DFT results

compound & system & theory & remark & result \\
\hline
wurtzite GaN & Fe–vacancy defect pair (Fe(Ga)–Va(N)), charge +3, spin 5/2, about C3v symmetry, nucleus: Fe with 4 N at 1.90 to 2.33 Å and 3 Ga at 2.71 Å, part of the defect and with the most spin & r2SCAN on HSE06 geometries & - & atomic spin population (Voronoi partitioning) 3.924 electrons \\
bare RuAl(110) & I atom (bonded to 2 Ru of the surface; one of 3 alike) of reacted SiI4 (split into ISi (on Ru) and 3 × I (on Ru)), coverage 1.00 per nm² & r2SCAN ΔSCF on r2SCAN+rVV10 geometries & its lab check passed, but had no case like this; other products may be lower & Fermi-referenced I 3d5/2 XPS binding energy calibrated to a single measured peak 619.60 eV \\
gas-phase ligand exchange between MoBr₄ and Si₂H₆ to form MoHBr₃ and SiH₃SiH₂Br & - & ωB97M-V//ωB97X-D3(BJ) & not checked against measurements & transition-state enthalpy relative to the separated reactants at 298 K for the triplet pathway 91.7 kJ/mol \\
gas-phase reaction Pt(dmap)2 → Pt(dmap) + dmap & dmap: 1-dimethylamino-2-propoxo & a collision-limit estimate on ωB97M(2)//PBE0-D3(BJ) & not checked against measurements; far from the other functionals & log10 of an upper bound on the high-pressure rate constant in s⁻¹ at 200 °C -37.8; log10 of an upper bound on the high-pressure rate constant in s⁻¹ at 300 °C -27.1; log10 of an upper bound on the high-pressure rate constant in s⁻¹ at 400 °C -19.7 \\
CH₃N/C49-TiSi₂(021) (Si-terminated, a < c < b) & - & rev-vdW-DF2 & - & net charge of the adsorbed species by Bader analysis -1.27 e; adsorption-induced work function change at a coverage of one adsorbate per 1.36 nm² -0.23 eV; harmonic ν_max of the adsorbate 2981 cm^-1 \\
HNMe2 adsorbed on Si(100)-(2×1), with one OH and one H on each dimer, and every OH on the same side of the row & coverage 0.85 per nm², intact & r2SCAN+rVV10 & - & net charge of the adsorbed species by Bader partitioning 0.09 e; vacuum level shift ΔE_vac due to adsorption -0.41 eV \\
atomic Co adsorbed on Co/Si-terminated CoSi(100) precovered with 12.8 Si per nm² & 1.56 nm² cell & rev-vdW-DF2 & this method missed its lab check on clean surfaces; the surface itself rearranges; the layer rearranges into a higher form than its reference, and a lower one may exist & formation energy relative to the Co bulk phase -0.25 eV \\
adsorbate-free Ru(0001) & band of the Mo-Cl stretch of Cl bonded to Mo and Ru (one mode per cell) at the reacting site after the step MoOCl4 → MoOCl3* + Cl*, 1.0 nm² per periodic cell & rev-vdW-DF2 & such values missed their lab check in r2SCAN+rVV10; the product may have lower forms & harmonic frequency 315 cm^-1 \\